Task: estimate the r²SCAN result for tetragonal Sr$_{2}$Rh$_{4}$ZnSn$_{3}$ (space group P$\bar{4}$m2).
Answer: electrons per atom (filled shells, Sn 5p) 2.9 and band centre from the Fermi level (filled shells, Sn 5p) -3.05 eV

Task: estimate the r²SCAN result for La2HfN2Te2 (space group I4/mmm).
Answer: electrons per atom (filled shells, N 2p) 4.1, band centre from the valence band top (filled shells, N 2p) -2.71 eV, electrons per atom (filled shells, Te 5s) 1.7, band centre from the valence band top (filled shells, Te 5s) -10.65 eV, electrons per atom (filled shells, Te 5p) 4.5 and band centre from the valence band top (filled shells, Te 5p) -2.21 eV

Task: estimate the r²SCAN+rVV10 result for triclinic Hg(CF$_{3}$SO$_{3}$)$_{2}$·2H$_{2}$O (space group P$\bar{1}$).
Answer: electrons per atom (filled shells, Hg 5d) 9.9, band centre from the valence band top (filled shells, Hg 5d) -4.30 eV, electrons per atom (filled shells, H 1s) 0.3, band centre from the valence band top (filled shells, H 1s) -7.26 eV, electrons per atom (filled shells, C 2p) 1.5 and band centre from the valence band top (filled shells, C 2p) -7.57 eV

Task: estimate the r²SCAN result for monoclinic Y$_{4}$AlSe$_{2}$S (space group P2/m).
Answer: electrons per atom (filled shells, S 3p) 4.7 and band centre from the Fermi level (filled shells, S 3p) -5.13 eV

Task: estimate the r²SCAN+rVV10 result for rhombohedral Li$_{3}$Sc$_{3}$TiTe$_{8}$ (space group R$\bar{3}$m).
Answer: electrons per atom (filled shells, Sc 3d) 1.7, electrons per atom (filled shells, Ti 3d) 2.6, band centre from the valence band top (filled shells, Ti 3d) -2.56 eV, electrons per atom (filled shells, Te 5s) 1.8, band centre from the valence band top (filled shells, Te 5s) -11.03 eV and electrons per atom (filled shells, Te 5p) 4.7

Task: estimate the r²SCAN result for orthorhombic Ag$_{5}$GaAl$_{2}$ (space group Immm).
Answer: electrons per atom (filled shells, Ag 4d) 9.8, band centre from the Fermi level (filled shells, Ag 4d) -5.28 eV, electrons per atom (filled shells, Ga 4s) 1.3, band centre from the Fermi level (filled shells, Ga 4s) -5.62 eV, electrons per atom (filled shells, Ga 4p) 2.2 and band centre from the Fermi level (filled shells, Ga 4p) -3.72 eV

Q: What does r²SCAN give for monoclinic Rb$_{2}$HPO$_{4}$ (space group P2$_{1}$)?
A: The electrons per atom (filled shells, Rb 4p) is 6.0, the band centre from the valence band top (filled shells, Rb 4p) is -8.96 eV, the electrons per atom (filled shells, H 1s) is 0.4, the band centre from the valence band top (filled shells, H 1s) is -7.58 eV, the electrons per atom (filled shells, P 3p) is 1.1 and the band centre from the valence band top (filled shells, P 3p) is -4.49 eV.

Q: What does r²SCAN+rVV10 give for monoclinic CdC$_{4}$N$_{2}$H$_{4}$Cl$_{2}$ (space group C2/m)?
A: The electrons per atom (filled shells, Cd 4d) is 10, the band centre from the valence band top (filled shells, Cd 4d) is -6.38 eV, the electrons per atom (filled shells, C 2p) is 2.8, the band centre from the valence band top (filled shells, C 2p) is -5.35 eV, the electrons per atom (filled shells, N 2p) is 3.6 and the band centre from the valence band top (filled shells, N 2p) is -4.57 eV.

Task: estimate the r²SCAN result for monoclinic LaSnF$_{7}$ (space group P2$_{1}$/c).
Answer: electrons per atom (filled shells, La 5d) 0.8, band centre from the valence band top (filled shells, La 5d) -1.93 eV, electrons per atom (filled shells, La 4f) 0.2, band centre from the valence band top (filled shells, La 4f) -1.17 eV, electrons per atom (filled shells, Sn 5s) 0.5 and band centre from the valence band top (filled shells, Sn 5s) -5.35 eV

Task: estimate the r²SCAN+rVV10 result for triclinic C$_{24}$H$_{32}$N$_{6}$O$_{2}$S$_{4}$ (space group P$\bar{1}$).
Answer: electrons per atom (filled shells, N 2p) 3.1, band centre from the valence band top (filled shells, N 2p) -5.16 eV, electrons per atom (filled shells, S 3p) 4.1 and band centre from the valence band top (filled shells, S 3p) -2.18 eV

Task: estimate the r²SCAN result for cubic NaEuIrH$_{6}$ (space group F$\bar{4}$3m).
Answer: electrons per atom (filled shells, H 1s) 1.2 and band centre from the valence band top (filled shells, H 1s) -5.65 eV

Task: estimate the r²SCAN result for monoclinic SrPt$_{2}$InGe (space group P2$_{1}$/m).
Answer: electrons per atom (filled shells, Pt 5d) 9.1, band centre from the Fermi level (filled shells, Pt 5d) -3.47 eV, electrons per atom (filled shells, In 5s) 1.2, band centre from the Fermi level (filled shells, In 5s) -5.80 eV, electrons per atom (filled shells, In 5p) 2.2 and band centre from the Fermi level (filled shells, In 5p) -3.24 eV

Task: estimate the r²SCAN result for ε-VO(PO4) (space group Cc).
Answer: electrons per atom (filled shells, V 3d) 2.9, band centre from the valence band top (filled shells, V 3d) -3.72 eV, electrons per atom (filled shells, P 3p) 1.0, band centre from the valence band top (filled shells, P 3p) -5.22 eV, electrons per atom (filled shells, O 2p) 4.8 and band centre from the valence band top (filled shells, O 2p) -2.86 eV

Task: estimate the r²SCAN result for triclinic SrMoO$_{3}$(SeO$_{3}$) (space group P$\bar{1}$).
Answer: electrons per atom (filled shells, Mo 4d) 3.4, band centre from the valence band top (filled shells, Mo 4d) -4.33 eV, electrons per atom (filled shells, Se 4p) 2.1, band centre from the valence band top (filled shells, Se 4p) -4.48 eV, electrons per atom (filled shells, O 2p) 4.9 and band centre from the valence band top (filled shells, O 2p) -2.53 eV

Q: What does r²SCAN+rVV10 give for triclinic Sn$_{3}$Bi$_{8}$ (space group P$\bar{1}$)?
A: The electrons per atom (filled shells, Sn 5s) is 1.6, the band centre from the Fermi level (filled shells, Sn 5s) is -6.81 eV, the electrons per atom (filled shells, Sn 5p) is 2.4, the band centre from the Fermi level (filled shells, Sn 5p) is -3.14 eV, the electrons per atom (filled shells, Bi 6s) is 1.9 and the band centre from the Fermi level (filled shells, Bi 6s) is -10.87 eV.

Task: estimate the r²SCAN result for hexagonal Na$_{2}$YF$_{6}$ (space group P$\bar{6}$2m).
Answer: electrons per atom (filled shells, Y 4d) 0.9, band centre from the Fermi level (filled shells, Y 4d) -2.34 eV, electrons per atom (filled shells, F 2p) 5.6 and band centre from the Fermi level (filled shells, F 2p) -1.44 eV

Task: estimate the r²SCAN+rVV10 result for rhombohedral Cs$_{2}$RbAu$_{3}$Bi$_{2}$ (space group R$\bar{3}$m).
Answer: electrons per atom (filled shells, Cs 5p) 6.0, band centre from the valence band top (filled shells, Cs 5p) -9.17 eV, electrons per atom (filled shells, Rb 4p) 6.0, band centre from the valence band top (filled shells, Rb 4p) -12.40 eV, electrons per atom (filled shells, Au 5d) 9.8 and band centre from the valence band top (filled shells, Au 5d) -3.34 eV

Task: estimate the r²SCAN+rVV10 result for orthorhombic Rb$_{2}$AgCaI$_{5}$ (space group Cmc2$_{1}$).
Answer: electrons per atom (filled shells, Rb 4p) 6.0, band centre from the valence band top (filled shells, Rb 4p) -10.26 eV, electrons per atom (filled shells, Ag 4d) 9.9, band centre from the valence band top (filled shells, Ag 4d) -2.73 eV, electrons per atom (filled shells, I 5p) 5.7 and band centre from the valence band top (filled shells, I 5p) -1.75 eV

Task: estimate the r²SCAN+U result for orthorhombic yttrium orthoferrite.
Answer: electrons per atom (filled shells, Y 4d) 1.2, band centre from the valence band top (filled shells, Y 4d) -3.06 eV, electrons per atom (filled shells, Fe 3d) 5.7, band centre from the valence band top (filled shells, Fe 3d) -5.45 eV, electrons per atom (filled shells, O 2p) 5.1 and band centre from the valence band top (filled shells, O 2p) -2.48 eV

Q: What does r²SCAN+U give for NpSnCl6 (space group R-3)?
A: The electrons per atom (filled shells, Cl 3p) is 5.3 and the band centre from the valence band top (filled shells, Cl 3p) is -2.33 eV.

Task: estimate the r²SCAN result for AgGaMo2O8 (space group P-3m1, no. 164).
Answer: electrons per atom (filled shells, Ag 4d) 9.9, band centre from the valence band top (filled shells, Ag 4d) -0.88 eV, electrons per atom (filled shells, Ga 4s) 0.4, band centre from the valence band top (filled shells, Ga 4s) -7.24 eV, electrons per atom (filled shells, Ga 4p) 0.7 and band centre from the valence band top (filled shells, Ga 4p) -5.21 eV

Task: estimate the r²SCAN result for monoclinic Y$_{5}$Ir$_{2}$O$_{12}$ (space group C2/m).
Answer: electrons per atom (filled shells, Y 4d) 1.1, band centre from the valence band top (filled shells, Y 4d) -3.71 eV, electrons per atom (filled shells, Ir 5d) 6.5, band centre from the valence band top (filled shells, Ir 5d) -4.13 eV, electrons per atom (filled shells, O 2p) 4.9 and band centre from the valence band top (filled shells, O 2p) -3.65 eV

Task: estimate the r²SCAN result for tetragonal VMn$_{2}$Al$_{3}$ (space group P4mm).
Answer: electrons per atom (filled shells, V 3d) 4.0, band centre from the Fermi level (filled shells, V 3d) -1.93 eV, electrons per atom (filled shells, Mn 3d) 5.8, band centre from the Fermi level (filled shells, Mn 3d) -2.67 eV, electrons per atom (filled shells, Al 3p) 2.4 and band centre from the Fermi level (filled shells, Al 3p) -3.93 eV

Task: estimate the r²SCAN result for trigonal ZrCu$_{2}$As$_{2}$ (space group P$\bar{3}$m1).
Answer: electrons per atom (filled shells, As 4p) 4.1 and band centre from the Fermi level (filled shells, As 4p) -4.25 eV